## Cs2Mn3Cl8 (space group #12)
r2SCAN+U+rVV10 results
density: 3.03 g/cm³
energy above competing phases: 65 meV/atom